Simulation summary

orthorhombic Sr$_{3}$Ga$_{2}$Si$_{2}$ (strontium gallium silicide) (Immm) was studied in r2SCAN, where its reflectance (450 nm) equals 44 %, its reflectance (550 nm) equals 43 %, its reflectance (633 nm) equals 40 % and its reflectance (650 nm) equals 40 %.
Within r2SCAN, trigonal BaGeTeO$_{6}$ (P-31c) is found to have a mean Bader basin volume (Ba) of 25.9 Å³, a mean Bader basin volume (Ge) of 6.2 Å³, a mean Bader basin volume (Te) of 8.7 Å³ and a mean Bader basin volume (O) of 15.2 Å³.